Simulation summary

boron dopant occupying silicon site 4 (surrounded by 3 Ti, 1 Ge and 2 Si) in the film of an a-Ti0.50(Si,Ge)0.50-on-Si0.5Ge0.5 contact (wide sample 9) | a tunnelling model on HSE06+SOC | base-10 logarithm of the contact resistivity in Ω·cm² -9.02
P for Ge in the film (site 5, with 3 Ti and 2 Si as neighbours) at a contact of amorphous Ti0.33(Si,Ge)0.67 on Si0.5Ge0.5, sample 3 | a tunnelling model on HSE06+SOC | base-10 logarithm of the contact resistivity in Ω·cm² -8.84
As impurity occupying Si site 3 in atomic plane 2 of an amorphous Ti0.33(Si,Ge)0.67 contact to Si0.5Ge0.5 (sample 4, neighbouring atoms: 1 Ti, 3 Ge and 1 Si) | a tunnelling model on HSE06+SOC | base-10 logarithm of the contact resistivity in Ω·cm² -9.25
substitutional Ga on Si site 4 of plane 3, with 4 Si nearest neighbors, in sample 2 of an amorphous Ti0.33Si0.67 contact to Si | a tunnelling model on HSE06+SOC | base-10 logarithm of the contact resistivity in Ω·cm² -9.27
substitutional S on Si site 1 of plane 2, with 4 Si nearest neighbors, in sample 19 of an amorphous Ti0.50Si0.50 contact to Si | a tunnelling model on HSE06+SOC | base-10 logarithm of the contact resistivity in Ω·cm² -9.31
B_Si defect coordinated to 3 Co and 2 Si at site 3 in plane 1 of Si/a-Co0.50Si0.50 junction sample 4 | a tunnelling model on HSE06+SOC | base-10 logarithm of the contact resistivity in Ω·cm² -9.07
In for Si in plane 1 (site 2, with 3 Co and 4 Si as neighbours) at a contact of amorphous Co0.50Si0.50 on Si, sample 1 | a tunnelling model on r2SCAN (VASP, unrelaxed) | base-10 logarithm of the contact resistivity in Ω·cm² -9.17
substitutional Sb on Si site 1 of plane 1, with 4 Si nearest neighbors, in sample 1 of an amorphous Pt0.50Si0.50 contact to Si | a tunnelling model on HSE06+SOC | base-10 logarithm of the contact resistivity in Ω·cm² -8.87